{"compound": "rhombohedral OsCsBr6", "space_group": "No. 166", "system": "at 1 GPa", "method": "rVV10+SOC", "net magnetic moment [μB/atom]": 0.34}
{"compound": "tetragonal Al2AgS4", "space_group": "No. 111", "method": "LDA", "elastic constant C33 [GPa]": 68.40, "elastic constant C44 [GPa]": 18.19, "Poisson's ratio (Hill average)": 0.347}
{"compound": "Hf3Ga2", "space_group": "P4/mbm", "method": "PBEsol", "remark": "without LO-TO splitting", "highest zone-center phonon frequency [cm-1]": 254}
{"compound": "cubic Co2ZrMg", "space_group": "No. 225", "method": "WC", "density of states within about 0.2 eV of the Fermi level [states/eV per atom]": 0.419, "mean Fermi velocity [10⁵ m/s]": 3.422}
{"compound": "cubic AlHg7", "space_group": "No. 225", "method": "PET-OMat-S (machine-learned potential)", "remark": "without LO-TO splitting", "highest zone-center phonon frequency [cm-1]": 73}
{"compound": "monoclinic ordered In0.625Ga0.375As", "space_group": "No. 6", "method": "LAK", "calculated band gap [eV]": 0.50}
{"compound": "orthorhombic AlCuRu", "space_group": "No. 74", "system": "+0.5% uniaxial strain parallel to [001]", "method": "r²SCAN", "net magnetic moment [μB/atom]": 0.31}
{"compound": "VSe", "space_group": "P63/mmc", "method": "WC", "remark": "not the ground state", "density of states within about 0.2 eV of the Fermi level [states/eV per atom]": 0.944, "mean Fermi velocity [10⁵ m/s]": 2.386, "spin polarisation near the Fermi level [%]": 57.05, "largest spin moment on one atom [μB]": 2.202}
{"compound": "AsOF", "space_group": "P21", "method": "HISS", "calculated band gap [eV]": 5.53}
{"compound": "La8Cu2Ag", "space_group": "C2/m", "system": "on the lattice of La8Au2Ag", "method": "PBEsol", "density of states within about 0.4 eV of the Fermi level [states/eV per atom]": 1.139}
{"compound": "cubic Bi2SnGa", "space_group": "No. 225", "method": "AM05", "lowest optical phonon at the zone centre (negative if imaginary) [cm⁻¹]": 65.23}
{"compound": "rhombohedral Cd3Sn2Te5", "space_group": "No. 166", "method": "PBEsol", "formation energy [eV/atom]": -0.28}